Simulation summary

Mo_2 on α-cristobalite SiO2(101) with 4.9 F/nm², minimum-energy configuration found, non-reacted with the surface
functional: HSE06+D3(BJ)//r²SCAN+rVV10
remark: the same calculation in r2SCAN+rVV10 missed its lab check
E_b = (E_slab + n E_atom − E_cluster/slab)/n: 1.47 eV

4-atom Co cluster on CH3-terminated Si(111), with one CH3 per top-layer Si atom, minimum-energy configuration found, non-reacted with the surface
functional: HSE06+D3(BJ)//r²SCAN+rVV10
remark: the same calculation in r2SCAN+rVV10 missed its lab check; may include a change of the surface itself; an atom lies within the surface; rests on an intact structure that is metastable against reacting with the surface; the program warned about an electronic state
E_b = (E_slab + n E_atom − E_cluster/slab)/n: 1.83 eV
fragmentation energy, N → 2 + 2 atoms, both fragments adsorbed: -1.91 eV

a 2-atom Co cluster on bare monoclinic HfO2(-111), lowest form found, unreacted with the surface
functional: HSE06+D3(BJ)//r²SCAN+rVV10
remark: the same calculation in r2SCAN+rVV10 missed its lab check
E_b = (E_slab + n E_atom − E_cluster/slab)/n: 2.13 eV

Au_4 on ML 1T-HfS2, minimum-energy configuration found, non-reacted with the surface
functional: HSE06+D3(BJ)//r²SCAN+rVV10
remark: the same calculation in r2SCAN+rVV10 missed its lab check
E_b = (E_slab + n E_atom − E_cluster/slab)/n: 2.13 eV
fragmentation energy, N → 2 + 2 atoms, both fragments adsorbed: 1.21 eV

niobium cluster (n = 6) on a monolayer MoS2 support, minimum-energy configuration found, non-reacted with the surface
functional: rev-vdW-DF2
remark: the same calculation in r2SCAN+rVV10 missed its lab check; the program warned about an electronic state
E_b = (E_slab + n E_atom − E_cluster/slab)/n: 5.29 eV

a 5-atom Pt cluster on bare tetragonal W2N(001), of the β-Mo2N type, lowest form found, unreacted with the surface
functional: DFT-PBEsol
remark: the same calculation in r2SCAN+rVV10 missed its lab check; rests on an intact structure that is metastable against reacting with the surface; the program warned about an electronic state; the surface is metastable, as it has a lower form
E_b = (E_slab + n E_atom − E_cluster/slab)/n: 6.77 eV

cluster of 4 Pt atoms on the clean Ti termination of TiN(111), minimum-energy configuration found, non-reacted with the surface
functional: DFT-PBEsol
remark: the same calculation in r2SCAN+rVV10 missed its lab check; includes a change of the slab's own moment; a larger cell may hold a lower, longer shape; the program warned about an electronic state; the slab's magnetism may be an artefact
E_b = (E_slab + n E_atom − E_cluster/slab)/n: 7.52 eV

supported Mo_2 cluster on a (2×1)-reconstructed Si0.5Ge0.5(100) slab with fully H-capped dimers (one H on each of the two atoms), lowest-energy structure found, surface reactions included
functional: HSE06+D3(BJ)//r²SCAN+rVV10
remark: the same calculation in r2SCAN+rVV10 missed its lab check; it reacts with the surface, and a lower structure may well be missing; the program warned about an electronic state
E_b = (E_slab + n E_atom − E_cluster/slab)/n: 3.42 eV

nickel cluster (n = 5) on a monolayer WS2 support, minimum-energy configuration found, non-reacted with the surface
functional: rev-vdW-DF2
remark: the same calculation in r2SCAN+rVV10 missed its lab check; the program warned about an electronic state
E_b = (E_slab + n E_atom − E_cluster/slab)/n: 3.31 eV

Sn_5 on α-Al2O3(0001) with 15.3 μ-OH per nm² (hydroxylated surface), minimum-energy configuration found, non-reacted with the surface
functional: rev-vdW-DF2
remark: the same calculation in r2SCAN+rVV10 missed its lab check; the program warned about an electronic state
E_b = (E_slab + n E_atom − E_cluster/slab)/n: 2.66 eV

TaC(100)-supported Pt_5 cluster (bare support), minimum-energy configuration found, non-reacted with the surface
functional: DFT-PBEsol
remark: the same calculation in r2SCAN+rVV10 missed its lab check; a larger cell may hold a lower, longer shape; the program warned about an electronic state
E_b = (E_slab + n E_atom − E_cluster/slab)/n: 6.00 eV

a 4-atom Pt cluster on bare cubic TaN(100), distorted, lowest form found, unreacted with the surface
functional: DFT-PBEsol
remark: the same calculation in r2SCAN+rVV10 missed its lab check; rests on an intact structure that is metastable against reacting with the surface; the program warned about an electronic state; a soft, vacancy-free slab, unlike the real crystal
E_b = (E_slab + n E_atom − E_cluster/slab)/n: 5.76 eV